DFT results

Sr3TaNbO8 (space group R3m); DFT-PBEsol (remark: doubtful: the cell and its end members may not have kept one structure); mixing energy relative to Sr3Ta2O8 and Sr3Nb2O8 in the R-3m structure: 0.070 meV/atom